DFT results

MoCoCuAl6 (I4mm, #107) by DFT-LDA => density of states within about 0.2 eV of the Fermi energy 0.448 states/eV per atom
CsTlBr3 (Pm-3m, #221), ε = +3% along [110], all other strain components zero by PBE+D4 => density of states within about 0.2 eV of the Fermi energy 0.239 states/eV per atom, strain energy per atom 3.112 meV/atom, tension-positive uniaxial stress 0.812 GPa
WVC2 (Pmm2, #25), biaxially strained by +2% in the (001) plane by optB88-vdW => density of states within about 0.2 eV of the Fermi energy 0.768 states/eV per atom, mean Fermi velocity ⟨vF⟩ 2.928 10⁵ m/s, strain energy per atom 16.64 meV/atom, ⟨σ∥⟩ (tension positive) 12.99 GPa
SbTe (Fm-3m) by DFT (PBEsol) (remark: doubtful) => density of states within about 0.2 eV of the Fermi energy 0.669 states/eV per atom, mean Fermi velocity ⟨vF⟩ 13.21 10⁵ m/s
Ca7La (P-6m2) by TPSS => density of states within about 0.2 eV of the Fermi energy 1.518 states/eV per atom
CeMg2Si2-type BaPd2As2 by MS2 => density of states within about 0.2 eV of the Fermi energy 0.331 states/eV per atom
In (Im-3m, #229) by r2SCAN meta-GGA => density of states within about 0.2 eV of the Fermi energy 0.454 states/eV per atom, mean Fermi velocity ⟨vF⟩ 15.56 10⁵ m/s, elastic constant C11 36.33 GPa, elastic constant C12 41.93 GPa, elastic constant C44 6.56 GPa
Ag3CuCo2Sn2 (Amm2), +3% uniaxial strain along [100] by DFT (PBEsol) => density of states within about 0.2 eV of the Fermi energy 0.756 states/eV per atom, spin polarisation in the vicinity of the Fermi level -47.92 %, largest atomic spin magnetic moment 1.280 μ_B, strain energy per atom 5.336 meV/atom, tension-positive uniaxial stress 3.677 GPa
FeCoB2 (P21/m, #11) by PW91 => density of states within about 0.2 eV of the Fermi energy 0.684 states/eV per atom, spin polarisation in the vicinity of the Fermi level -65.51 %, largest atomic spin magnetic moment 0.969 μ_B
YPbPS (P4/mmm, #123), biaxially strained by -4.5% in the (001) plane, cell otherwise fixed by PW91 (remark: doubtful) => density of states within about 0.2 eV of the Fermi energy 0.057 states/eV per atom
MoReTe4 (P-6m2, #187) by WC => density of states within about 0.2 eV of the Fermi energy 0.602 states/eV per atom, spin polarisation in the vicinity of the Fermi level 19.55 %, largest atomic spin magnetic moment 0.352 μ_B
NiAs-type NiS by DFT (PBEsol) => density of states within about 0.2 eV of the Fermi energy 0.612 states/eV per atom, mean Fermi velocity ⟨vF⟩ 3.642 10⁵ m/s